rev-vdW-DF2 run on dissociation of adsorbed Si2Cl6 into adsorbed SiCl2SiCl3 and Cl on CH2CHCH2-precovered Co/Si-terminated CoSi(100) (2.6 CH2CHCH2/nm²), 1.17 nm² cell (remark: this method missed its lab check on clean surfaces' barriers; it may split as it lands) finished: activation barrier from the adsorbed reactant = 0.26 eV